trigonal SrRhTeO6 (P-31c, #163), (10-10) surface plane, terminated by Te (out of RhTe) over a half-occupied layer of O, a half-occupied layer of O, Rh (out of RhTe) and Sr2O4, from the bulk band edges / r2SCAN meta-GGA / electron affinity: 5.3 eV
rhombohedral Ca4MgSe5 (R-3m, #166), (10-17) surface plane, terminated by a half-occupied layer of Mg over Se, from the bulk band edges / r²SCAN+rVV10 / electron affinity: 2.5 eV
Ba2V3O9 (P21), (10-1) surface, ending in O (out of BaO) over Ba (out of BaO) and O, from the bulk band edges / r2SCAN meta-GGA / electron affinity: 3.6 eV
Cs2MnBr4 (Pnma), (100) surface, ending in Cs over Br and Cs, from the bulk band edges / HSE06 hybrid DFT / electron affinity: 0.9 eV
double perovskite Sr2TmSbO6, (010) surface plane, terminated by O over O and SrO, from the bulk band edges / HSE06 hybrid DFT (remark: 4f levels left out) / electron affinity: 1.8 eV
ilmenite-type ZnGeO3 (R-3), (10-11) surface, ending in O over Ge, from the bulk band edges / HSE06 hybrid DFT / electron affinity: 4.8 eV
monoclinic Ca2AlTaO6 (P2_1/c, #14), (10-1) surface plane, terminated by a half-occupied layer of O over a half-occupied layer of O, O, Ca2AlTa, O and 2 O, from the bulk band edges / HSE06 hybrid DFT / electron affinity: 2.0 eV
monoclinic tin(II) iodide (SnI2) (C2/m, #12), (100) surface plane, terminated by I over Sn, from the bulk band edges / r²SCAN+rVV10 / electron affinity: 4.1 eV
CuSnF6 (P-1), (032) surface, ending in 3 F over CuSn, from the bulk band edges / HSE06 hybrid DFT / electron affinity: 5.6 eV
monoclinic Ge(TeO3)2 (P2_1/c, #14), (001) surface plane, terminated by a half-occupied layer of O over a half-occupied layer of Ge, a half-occupied layer of O and O, from the bulk band edges / r2SCAN meta-GGA / electron affinity: 3.4 eV
olivine-type LiMgAsO4, (010) surface plane, terminated by a half-occupied layer of Li over O, from the bulk band edges / r2SCAN meta-GGA / electron affinity: 2.8 eV
MgTa2S4 (Imm2), (010) surface, ending in half a plane of Mg over 2 S, from the bulk band edges / HSE06 hybrid DFT / electron affinity: 3.5 eV
tetragonal Ru2Ge3, (100) surface plane, terminated by Ge over Ge and 2 Ru, from the bulk band edges / r2SCAN meta-GGA / electron affinity: 4.2 eV
orthorhombic LaGaOSe2 (Pca2_1, #29), (100) surface plane, terminated by a half-occupied layer of La2Se2 over Se, from the bulk band edges / r2SCAN meta-GGA / electron affinity: 2.8 eV
monoclinic AgInSeS (Cc, #9), (11-1) surface plane, terminated by Ag over S, from the bulk band edges / r²SCAN+rVV10 / electron affinity: 5.1 eV
triclinic Zn3(HPO4)(SeO3)2·H2O (P-1, #2), (1-10) surface plane, terminated by O over a half-occupied layer of O, a half-occupied layer of Se, H, a half-occupied layer of O, ZnSe, O and O, from the bulk band edges / HSE06 hybrid DFT / electron affinity: 2.5 eV
Ge (P43212), (001) surface, ending in half a plane of Ge over Ge, Ge, Ge and Ge, from the bulk band edges / HSE06 hybrid DFT / electron affinity: 4.1 eV [expt.: Ge (cubic, Fd-3m): electron affinity = 4.13 eV]
double perovskite NaBa2ReO6, (100) surface plane, terminated by a half-occupied layer of Ba over O, from the bulk band edges / r2SCAN meta-GGA / electron affinity: 1.9 eV
orthorhombic Rb4Mg3H10 (Cmce, #64), (110) surface plane, terminated by Rb over MgH2, from the bulk band edges / r2SCAN meta-GGA / electron affinity: 0.6 eV
rhombohedral magnesium hexafluorotitanate (MgTiF6) (R-3, #148), (11-20) surface plane, terminated by a half-occupied layer of F over a half-occupied layer of F and F, from the bulk band edges / HSE06 hybrid DFT / electron affinity: 4.9 eV
trigonal Mg3Nb6O11 (P-3m1, #164), (01-11) surface plane, terminated by a half-occupied layer of Mg over Nb, from the bulk band edges / r2SCAN meta-GGA / electron affinity: 2.3 eV
Fe2BP3O12 (P63/m), (0001) surface, ending in Fe over 3 O, from the bulk band edges / HSE06 hybrid DFT / electron affinity: 2.9 eV
stillwellite-type barium borophosphate, (11-20) surface plane, terminated by 2 O over 2 O, Ba2P2, 2 O, B, O, 2 O and 2 O, from the bulk band edges / HSE06 hybrid DFT / electron affinity: 0.5 eV
Ag3VO4 (C2/c), (31-2) surface, ending in O over 2 O, from the bulk band edges / r2SCAN meta-GGA / electron affinity: 4.4 eV